Simulation summary

Formula & Symmetry & Case & Method & Remark & Result \\
\hline
α-Al2O3 & R-3c & Y–Hf defect pair (YAl–HfAl), charge +1, atom: Y with 9 O at 2.05 to 2.96 Å, part of the defect & PBEsol ΔSCF on r2SCAN geometries & such values missed their lab check, which had only other elements & Y 3d core-level shift with respect to Y_Al in the 0 charge state 0.51 eV \\
monoclinic HfO2 & P21/c & Y on Hf's site next to interstitial Cu, charge 0, atom: Y with 7 O at 2.17 to 2.33 Å, part of the defect & HSE06 ΔSCF on r2SCAN geometries & such values missed their lab check, which had only other elements & Y 3d core-level shift with respect to Y_Hf in the -1 charge state 0.37 eV \\
m-ZrO2 & - & Y–F defect pair (YZr–FO), charge 0, on the O site with 3 Zr at 2.05 to 2.16 Å, atom: Y with 6 O at 2.16 to 2.34 Å and 1 F at 2.24 Å, part of the defect & r2SCAN ΔSCF & such values missed their lab check, which had only other elements & Y 3d core-level shift with respect to Y_Zr in the -1 charge state 0.49 eV; initial-state component of the Y 3d XPS chemical shift, referenced to yttrium substituting for zirconium in the -1 charge state 0.44 eV; core-hole screening contribution to the Y 3d binding-energy shift with respect to substitutional Y_Zr with charge -1 0.05 eV \\
cubic Y2O3 & Ia-3 & Si on Y's site next to interstitial H, charge +2, on the Y site with 6 O at 2.25 to 2.33 Å, atom: Y with 6 O at 2.22 to 2.45 Å and 1 H at 2.33 Å, 2.3 Å from the defect & r2SCAN ΔSCF & such values missed their lab check, which had only other elements & Y 3d BE shift referenced to the same crystallographic site in the pristine host 0.77 eV; Y 3d XPS chemical shift vs. the mean of all yttrium sites in the defect-free crystal 0.75 eV; Y 3d initial-state CLS vs. the equivalent site in defect-free bulk 0.77 eV; core-hole screening component of the yttrium 3d XPS chemical shift vs. the same crystallographic site in the defect-free crystal 0.00 eV \\
CaF2 & Fm-3m & Y on Ca's site next to interstitial H, charge 0, atom: Y with 1 H at 2.21 Å and 8 F at 2.28 to 2.40 Å, part of the defect & PBEsol ΔSCF on r2SCAN geometries & such values missed their lab check, which had only other elements; less sure, as charge may have moved towards the hole & Y 3d core-level shift with respect to Y_Ca in the +1 charge state -1.25 eV \\
ZrHfO4 & Pc & vacancy–Y defect pair (VO–YHf), polar orthorhombic phase, Hf and Zr in alternate (001) planes, charge -1, on the O site with 2 Hf at 2.12 to 2.24 Å and 2 Zr at 2.15 to 2.26 Å, atom: Y with 7 O at 2.17 to 3.03 Å, part of the defect & HSE06 ΔSCF on r2SCAN geometries & such values missed their lab check, which had only other elements & Y 3d core-level shift with respect to Y_Hf in the -1 charge state -0.31 eV \\
wurtzite AlN & P63mc & Y on Al's site next to interstitial H, charge -1, atom: Y with 1 H at 1.96 Å and 5 N at 2.18 to 2.92 Å, part of the defect & HSE06 ΔSCF on r2SCAN geometries & such values missed their lab check, which had only other elements & Y 3d core-level shift with respect to Y_Al in the 0 charge state -0.91 eV \\